First-principles data

DFT-PBEsol run on (010) TiHfSiGe surface (P21/m), 7.4 Å film finished: near-Fermi-level density of states (DOS, window half-width ≈ 0.2 eV) = 0.655 states/eV per atom
DFT (LDA) run on SrMgGe3 (Cmcm), (001) surface, 4.0 Å film (remark: doubtful) finished: near-Fermi-level density of states (DOS, window half-width ≈ 0.2 eV) = 0.392 states/eV per atom
DFT-r2SCAN run on (101) Zn4Cu4Ca surface (I4/m), 3.8 Å film (remark: doubtful) finished: near-Fermi-level density of states (DOS, window half-width ≈ 0.2 eV) = 0.239 states/eV per atom
DFT-HSE06 run on InNi3 (I4/mmm) (remark: doubtful: the average over energy may be far from the value at the Fermi level itself, and can even change the other way) finished: near-Fermi-level density of states (DOS, window half-width ≈ 0.2 eV) = 0.507 states/eV per atom